| compound | space group | theory | unscreened plasma energy of free electrons [eV] | least unscreened plasma energy over polarisations [eV] | lowest plasmon [eV] | plasmonic quality −ε1/ε2 at 633 nm | sunlight absorbed by an opaque piece [%] | daylight through a 10 nm film [%] |
|---|---|---|---|---|---|---|---|---|
| ScCu2Zn2 | P21/m | DFT (r2SCAN) | 4.13 | 3.34 | 12.62 | 0.24 | 40 | 26 |